DFT results

Formula & Symmetry & Theory & Average Bader volume of Cs [Å^3] & Average Bader volume of Sr [Å^3] & Average Bader volume of Ta [Å^3] & Average Bader volume of S [Å^3] \\
\hline
CsSrTaS$_{4}$ (cesium strontium tantalum sulfide) & P2$_{1}$/m & r²SCAN+rVV10 & 39.0 & 19.4 & 14.2 & 35.6 \\